DFT results

With scalar-relativistic PBE0, we obtain for a neutral K atom interacting with a neutral Ga atom in vacuum (lowest potential curve found, separated-atom asymptote set to zero) (remark: not checked against measurements) an interatomic potential at 0.2 Å of 10940.1 eV, an interatomic potential at 0.25 Å of 6691.9 eV, an interatomic potential at 0.3 Å of 4314.1 eV, an interatomic potential at 0.35 Å of 2930.8 eV, an interatomic potential at 0.4 Å of 2087.0 eV and an interatomic potential at 0.45 Å of 1535.5 eV.
Calculations on a neutral Br atom interacting with a neutral Tl atom in vacuum (lowest potential curve found, separated-atom asymptote set to zero) with scalar-relativistic ωB97M-V (remark: not checked against measurements; lacks spin-orbit coupling, which matters here) yield an interatomic potential at 1.8 Å of 5.461 eV, an interatomic potential at 2 Å of -0.104 eV and an interatomic potential at 2.2 Å of -2.633 eV.
With scalar-relativistic CCSD(T), we obtain for a neutral Al atom interacting with a neutral W atom in vacuum (lowest potential curve found, separated-atom asymptote set to zero) (remark: not checked against measurements) an interatomic potential at 0.25 Å of 9075.9 eV, an interatomic potential at 0.3 Å of 5762.7 eV, an interatomic potential at 0.6 Å of 757.9 eV, an interatomic potential at 0.7 Å of 445.2 eV and an interatomic potential at 0.8 Å of 278.6 eV.
Calculations on a neutral Sn atom interacting with a neutral Cs atom in vacuum (lowest potential curve found, separated-atom asymptote set to zero) with scalar-relativistic ωB97M-V (remark: not checked against measurements) yield an interatomic potential at 0.35 Å of 9861.9 eV, an interatomic potential at 0.4 Å of 6913.5 eV, an interatomic potential at 0.45 Å of 4978.2 eV, an interatomic potential at 0.5 Å of 3675.9 eV, an interatomic potential at 0.6 Å of 2059.5 eV and an interatomic potential at 0.7 Å of 1223.9 eV.
With scalar-relativistic LDA, we obtain for a neutral K atom interacting with a neutral Mn atom in vacuum (lowest potential curve found, separated-atom asymptote set to zero) (remark: not checked against measurements) an interatomic potential at 0.5 Å of 919.0 eV, an interatomic potential at 0.6 Å of 525.8 eV, an interatomic potential at 0.7 Å of 289.1 eV, an interatomic potential at 0.8 Å of 166.3 eV, an interatomic potential at 0.9 Å of 103.9 eV and an interatomic potential at 1 Å of 68.00 eV.
With scalar-relativistic Hartree-Fock, we obtain for a neutral Mg atom interacting with a neutral Tl atom in vacuum (lowest potential curve found, separated-atom asymptote set to zero) (remark: not checked against measurements) an interatomic potential at 0.25 Å of 9205.5 eV, an interatomic potential at 0.3 Å of 5916.3 eV, an interatomic potential at 0.35 Å of 3998.4 eV, an interatomic potential at 0.4 Å of 2802.4 eV, an interatomic potential at 0.45 Å of 2008.6 eV and an interatomic potential at 0.5 Å of 1463.0 eV.
Calculations on a neutral K atom interacting with a neutral Au atom in vacuum (lowest potential curve found, separated-atom asymptote set to zero) with scalar-relativistic r2SCAN (remark: not checked against measurements) yield an interatomic potential at 0.7 Å of 677.7 eV, an interatomic potential at 0.8 Å of 402.5 eV, an interatomic potential at 0.9 Å of 245.7 eV, an interatomic potential at 1 Å of 154.6 eV, an interatomic potential at 1.1 Å of 99.50 eV and an interatomic potential at 1.2 Å of 64.71 eV.
With scalar-relativistic PBE0, we obtain for a neutral Rh atom interacting with a neutral Os atom in vacuum (lowest potential curve found, separated-atom asymptote set to zero) (remark: not checked against measurements; lacks spin-orbit coupling, which matters here) an interatomic potential at 1.1 Å of 142.7 eV, an interatomic potential at 1.2 Å of 84.90 eV, an interatomic potential at 1.3 Å of 49.61 eV, an interatomic potential at 1.4 Å of 28.13 eV, an interatomic potential at 1.5 Å of 15.20 eV and an interatomic potential at 1.6 Å of 7.556 eV.